DFT results

amorphous Al2O3 with 7.2 OH per nm², reaction [C6H6N]* + MoO2Br2 → Br* + [C6H6N]MoO2Br at a full inhibitor layer of aniline (bound by aniline + OH* → C6H6N* + H2O; 4.5 per nm²), 1.11 nm² cell, gas at 10 Pa / transition-state theory on HSE06-D3(BJ)//r2SCAN+rVV10 (remark: not checked against measurements; from a constrained structure, not a true saddle; one patch of a glass that a learned potential made; the slab has a lower form; the top may be a constrained point on the way into the layer; with estimated vibrations) / log10 of the rate constant of the reaction from the adsorbed state in s⁻¹ (400 °C): 1.1
clean W(110), reaction MoF6 → MoF5* + F* at a full inhibitor layer of ethanol (bound by EtOH → C2H5O* + ½ H2; 6.7 per nm²), less one molecule per cell,, 1.48 nm² cell, gas at 10 Pa / transition-state theory on rev-vdW-DF2//r2SCAN+rVV10 (remark: not checked against measurements; each molecule is taken to wait as the bound ion; from a constrained structure, not a true saddle; the adsorbed precursor is ionized, so this holds only at about one per cell; the inhibitors move aside, over an unknown barrier; the reference layer relaxed to a lower form; the top may be a constrained point on the way into the layer; with estimated vibrations) / log10 of the rate constant of the reaction from the adsorbed state in s⁻¹ (400 °C): 3.2
amorphous HfO2 with 6.7 OH/nm², reaction O-[C4H12NSi]* + MoCl5 → O-MoCl4* + [C4H12NSi]Cl at a full inhibitor layer of bis(dimethylamino)dimethylsilane (bound by SiMe2(NMe2)2 + H* → SiC4H12N* + C2H7N; 1.7 per nm²), less one molecule per cell,, 1.19 nm² cell, gas at 10 Pa / transition-state theory on optB88-vdW//r2SCAN+rVV10 (remark: not checked against measurements; its electronic state is in doubt; one patch of a glass that a learned potential made; with estimated vibrations) / log10 of the rate constant of the reaction from the adsorbed state in s⁻¹ (400 °C): 6.5
wurtzite CoO(0001) with 5.7 bridging OH per nm² (a model of cobalt's native oxide), carrying the product of MoO2Cl2 → MoO2Cl* + Cl*, reaction MoO2Cl* + H2 → MoHOCl(OH)*, 1.40 nm² cell, gas at 10 Pa / transition-state theory on HSE06-D3(BJ)//r2SCAN+rVV10 (remark: not checked against measurements; other bonds change too; with estimated vibrations) / log10 of the rate constant of the reaction from the adsorbed state in s⁻¹ (250 °C): -6.6
bare (100) face of TiN, reaction RuCpEt(CO)2 → C9H9O2Ru* + H* (by C-H scission, with the H going to the surface's N; RuCpEt(CO)2 = dicarbonyl(cyclopentadienyl)(ethyl)ruthenium), 1.16 nm² cell, gas at 10 Pa / transition-state theory on optB88-vdW//r2SCAN+rVV10 (remark: r2SCAN+rVV10 missed its lab check on sticking probabilities; with estimated vibrations) / log10 of the rate constant of the reaction from the adsorbed state in s⁻¹ (250 °C): -1.7
β-phase Si3N4(0001) covered by 6.0 OH and 6.0 NH per nm², reaction O-[C4H12NSi]* + MoCl5 → O-MoCl4* + [C4H12NSi]Cl at a full inhibitor layer of bis(dimethylamino)dimethylsilane (bound by SiMe2(NMe2)2 + H* → SiC4H12N* + C2H7N; 2.0 per nm²), 1.50 nm² cell, gas at 10 Pa / transition-state theory on rev-vdW-DF2//r2SCAN+rVV10 (remark: not checked against measurements; an unconfirmed saddle; the slab has a lower form; with estimated vibrations) / log10 of the rate constant of the reaction from the adsorbed state in s⁻¹ (400 °C): -15.2
amorphous SiO2 with 4.1 OH/nm², reaction [C2H3O2]* + Ru(acac)3 → acac* + [C2H3O2]Ru(acac)2 (Ru(acac)3 = tris(acetylacetonato)ruthenium) at a full inhibitor layer of acetic acid (bound by AcOH + OH* → C2H3O2* + H2O; 3.4 per nm²), less one molecule per cell,, 1.45 nm² cell, gas at 10 Pa / transition-state theory on optB88-vdW//r2SCAN+rVV10 (remark: not checked against measurements; crowded by its periodic images; one patch of a glass that a learned potential made; the slab has a lower form; with estimated vibrations) / log10 of the rate constant of the reaction from the adsorbed state in s⁻¹ (250 °C): -10.6
bare Ge(100), with buckled dimers (p(2×2)), reaction Si3H8 → Si2H5* + SiH3*, 1.28 nm² cell, gas at 10 Pa / transition-state theory on rev-vdW-DF2//r2SCAN+rVV10 (remark: this method missed its lab check on sticking probabilities; a lower path may exist; with estimated vibrations) / log10 of the rate constant of the reaction from the adsorbed state in s⁻¹ (250 °C): 5.1
amorphous MoO3 with 4.1 OH per nm² (a model of molybdenum's native oxide), reaction C4H12NOSi* + H2 → C4H13NOSi + H* at a full inhibitor layer of bis(dimethylamino)dimethylsilane (bound by SiMe2(NMe2)2 + H* → SiC4H12N* + C2H7N; 2.0 per nm²), 1.46 nm² cell, gas at 10 Pa / transition-state theory on optB88-vdW//r2SCAN+rVV10 (remark: r2SCAN+rVV10 missed its lab check on layers' densities and losses; one patch of a glass that a learned potential made; with estimated vibrations) / log10 of the rate constant of the reaction from the adsorbed state in s⁻¹ (250 °C): -7.9
clean Mo(110), reaction [O]* + Ru(tmm)(CO)3 → [O]Ru(tmm)(CO)2* + CO (Ru(tmm)(CO)3 = tricarbonyl(trimethylenemethane)ruthenium) at a full inhibitor layer of acetic acid (bound by AcOH → C2H3O* + O* + ½ H2; 3.9 per nm²), less one molecule per cell,, 1.54 nm² cell, gas at 10 Pa / transition-state theory on rev-vdW-DF2//r2SCAN+rVV10 (remark: not checked against measurements; from a constrained structure, not a true saddle; the top may be a constrained point on the way into the layer; with estimated vibrations) / log10 of the rate constant of the reaction from the adsorbed state in s⁻¹ (250 °C): 9.7 / log10 of the reverse rate constant in s⁻¹ (250 °C): 6.0 / log10 of the forward rate per site in s⁻¹, ignoring the reverse reaction (250 °C): -0.4
bare NiSi(010), in the setting Pnma, whose b is the shortest axis, reaction RuCp2 → Ru(C5H5)* + C5H5* (RuCp2 = bis(cyclopentadienyl)ruthenium), 1.13 nm² cell, gas at 10 Pa / transition-state theory on rev-vdW-DF2//r2SCAN+rVV10 (remark: this method missed its lab check on sticking probabilities; a higher saddle may lie on the way; a structure isn't fully relaxed; crowded by its periodic images; the adsorbed molecule has a nearly broken bond; the path was followed in a higher electronic state; the slab has a lower form) / log10 of the rate constant of the reaction from the adsorbed state in s⁻¹ (250 °C): -0.6
clean Cu(111), reaction HfCl4 → HfCl3* + Cl* at a full inhibitor layer of octylphosphonic acid (bound by OctPO3H2 → PC8H18O3* + ½ H2; 5.4 per nm²), less one molecule per cell,, 1.48 nm² cell, gas at 10 Pa / transition-state theory on rev-vdW-DF2//r2SCAN+rVV10 (remark: not checked against measurements; from a constrained structure, not a true saddle; the inhibitors move aside, over an unknown barrier; the reference layer relaxed to a lower form; the top may be a constrained point on the way into the layer; with estimated vibrations) / log10 of the rate constant of the reaction from the adsorbed state in s⁻¹ (250 °C): -3.3
clean Co(0001), reaction [C4H7O]* + Hf(NMe2)4 → NMe2* + [C4H7O]Hf(NMe2)3* (Hf(NMe2)4 = tetrakis(dimethylamido)hafnium) at a full inhibitor layer of butanal (bound by butanal → C4H7O* + ½ H2; 6.1 per nm²), 1.47 nm² cell, gas at 10 Pa / transition-state theory on optB88-vdW//r2SCAN+rVV10 (remark: not checked against measurements; from a constrained structure, not a true saddle; with estimated vibrations) / log10 of the rate constant of the reaction from the adsorbed state in s⁻¹ (250 °C): -58.5
clean Ru(0001), reaction [C6H17N2Si]* + CoCp2 → C5H5* + [C6H17N2Si]Co(C5H5)* (CoCp2 = bis(cyclopentadienyl)cobalt) at a full inhibitor layer of bis(dimethylamino)dimethylsilane (bound by SiMe2(NMe2)2 → SiC6H17N2* + ½ H2; 1.9 per nm²), 1.57 nm² cell, gas at 10 Pa / transition-state theory on rev-vdW-DF2//r2SCAN+rVV10 (remark: not checked against measurements; from a constrained structure, not a true saddle; with estimated vibrations) / log10 of the rate constant of the reaction from the adsorbed state in s⁻¹ (250 °C): -14.0
amorphous InGaZnO4 with 6.9 OH/nm², reaction O-H* + Hf(MeCp)2Me(OMe) → O-Hf(MeCp)2(OMe)* + CH4 (Hf(MeCp)2Me(OMe) = methoxo(methyl)bis(methylcyclopentadienyl)hafnium), 1.16 nm² cell, gas at 10 Pa / transition-state theory on ωB97M-V//r2SCAN+rVV10 (remark: r2SCAN+rVV10 missed its lab check on sticking probabilities; one patch of a glass that a learned potential made; the slab has a lower form) / log10 of the rate constant of the reaction from the adsorbed state in s⁻¹ (250 °C): 7.0
rutile SnO2(110) with 4.7 nm⁻² terminal OH and 4.7 nm⁻² bridging OH, reaction O-[C3H9Si]* + Ru(EtCp)2 → O-Ru(EtCp)* + [C3H9Si]EtCp (Ru(EtCp)2 = bis(ethylcyclopentadienyl)ruthenium) at a full inhibitor layer of (dimethylamino)trimethylsilane (bound by SiMe3(NMe2) + H* → SiC3H9* + C2H7N; 2.3 per nm²), 1.29 nm² cell, gas at 10 Pa / transition-state theory on HSE06-D3(BJ)//r2SCAN+rVV10 (remark: not checked against measurements; from a constrained structure, not a true saddle; sensitive to the slab's thickness; with estimated vibrations) / log10 of the rate constant of the reaction from the adsorbed state in s⁻¹ (250 °C): -45.5